Formula & System & Theory & Remark & Minimum Rh–Rh distance within the cluster [Å] & Shortest bond length to surface O [Å] & Total Bader charge of the cluster [e] & net Hirshfeld spin moment of the cluster [μ_B] & Adhesion energy of the cluster to the support, without cluster relaxation energy (positive = attractive) [eV] \\
\hline
Rh_3/m-WO$_3$(001) (clean surface) & lowest-energy non-flat-lying structure & r2SCAN+rVV10 & an atom lies within the surface & 2.48 & 1.90 & 1.41 & 0.9 & 4.29 \\